Calculated properties

The (110) surface of ScHfCo2 (P4/mmm) (8.8 Å film) was studied in DFT-LDA, where its density of states within about 0.2 eV of the Fermi level equals 0.761 states/eV per atom and its largest spin moment on one atom equals 0.002 μB.
Within MS0, monoclinic Sr2O5I (C2) is found to have a theoretical band gap of 0.00 eV.
Sb(As) (site 1 of 2) in a sheet of As3Se4 (1 in 12) was studied in HSE, where its work function equals 4.44 eV.
Within r²SCAN, CsSbF4 (C2) is found to have a theoretical smallest direct gap of 4.866 eV.